Computed values

| crystal | symmetry | system | theory | volume [Å3/atom] |
|---|---|---|---|---|
| La3YO6 (lanthanum yttrium oxide) | P3m1, No. 156 | - | DFT (PBE) | 15.9 |
| Hg4ZnSe5 (mercury zinc selenide) | R3m, No. 160 | +1% equibiaxial strain in (0001) | Stillinger-Weber (force field) | 27.2 |